Simulation summary

CaLi2 (space group I4/mmm), (100) surface, 5.7 Å film by PBEsol -> density of states within about 0.2 eV of the Fermi energy 0.993 states/eV per atom